* amorphous Zn71Mg29 oxide: r2SCAN+rVV10 (remark: a learned potential made the glass) density 4.749 g/cc, Young's modulus of elasticity 91.338 GPa, mean cation coordination number 4.123, mean bond length 1.983 Å, ΔE_form -1.885 eV/atom
* glassy Te-Se-Sb (34 at.% Se and 12 at.% Sb, balance Te): r2SCAN+rVV10 (remark: a learned potential made the glass) density 5.403 g/cc, Young's modulus of elasticity 18.908 GPa, average coordination number 2.307, mean bond length 2.710 Å, ΔE_form 0.035 eV/atom